First-principles data

- Ge2VBr6 (C2/m, #12): r2SCAN+U+rVV10 layer thickness z_max − z_min from atomic coordinates 3.31 Å, interlayer spacing in the crystal 6.29 Å, shortest interatomic distance between layers 3.82 Å
- Ba2AgSi (R3m, #160): r2SCAN+rVV10 layer thickness z_max − z_min from atomic coordinates 4.11 Å, single-layer strain on separation from the parent crystal 0.0 %, interlayer spacing in the crystal 8.44 Å, shortest interatomic distance between layers 5.05 Å
- Sn2TaSe6 (C2/m, #12): r2SCAN+rVV10 layer thickness z_max − z_min from atomic coordinates 3.23 Å, interlayer spacing in the crystal 6.24 Å, shortest interatomic distance between layers 3.67 Å
- Tl2Te2O5 (P21/c, #14): r2SCAN+rVV10 layer thickness z_max − z_min from atomic coordinates 6.32 Å, interlayer spacing in the crystal 6.38 Å, shortest interatomic distance between layers 3.24 Å